- CeFe2P2 (space group I4/mmm): DFT (PBEsol) (remark: doubtful) electronic density of states near the Fermi level (within about 0.4 eV) 1.413 states/eV per atom
- HfMoPt₄ (space group Pmmm): DFT (PBEsol) lattice parameter a 2.850 Å, unit-cell edge length b 3.874 Å, lattice constant c 8.498 Å, mass density 18.67 g/cm³, average nearest-neighbor distance ⟨dNN⟩ 2.760 Å
- CsRbAuP (space group Ama2): DFT (r2SCAN) (remark: doubtful) total (electronic + ionic) dielectric constant 13.7
- TeP2O6F2 (space group P-3), +0.5% biaxial strain in the (0001) plane: HSE06+D3 lowest ω_opt(Γ) (< 0 if imaginary) 31.66 cm⁻¹
- Y₆Ge₂Te₃Se (space group C2): DFT (r2SCAN) electronic density of states near the Fermi level (within about 0.4 eV) 0.323 states/eV per atom, highest phonon frequency at q = 0 for the cell used in the calculation 212.0 cm⁻¹, enthalpy of mixing ΔH_mix from the Immm end members Y₃GeTe₂ and Y₃GeSe₂ 11.34 meV atom⁻¹
- Ti₄MoWC₄ (space group Pm), (001) plane strained biaxially by +1.5%, remaining dimensions unchanged: DFT (PBEsol) lowest ω_opt(Γ) (< 0 if imaginary) 126.5 cm⁻¹
- NaHg₂AlS₄ (space group I4̄2m): hybrid DFT (HSE06) calculated lowest direct bandgap 2.061 eV
- Zr6Si2P (space group P-62m): DFT (PBEsol) intrinsic resistivity at 300 K 28.9 μΩ·cm